Simulation summary

Calculations on S substituting for Si at the (114)[1-10] symmetric tilt grain boundary in C11b MoSi2 (substituting for Si 0.2 Å from the boundary plane, one solute atom per 0.81 nm²) with r2SCAN (remark: not checked against measurements) yield a segregation energy from substitutional solution in the MoSi₂ bulk (negative when the solute is bound) of -1.00 eV.
With r2SCAN, we obtain for Mo substituting for Si at the coincidence interface of tetragonal MoSi2(110) with TiN(001) (antisite at an Si site, 1.2 Å from the interface plane, 1.06 nm² of interface per antisite, matching 6:12 surface unit cells, rotated 1.7°, TiN at 2.7% and -3.8% strain) (remark: not checked against measurements; an idealized interface, with no sites tried inside the TiN) a segregation energy from substitutional solution in the MoSi₂ bulk (negative when the solute is bound) of -4.14 eV.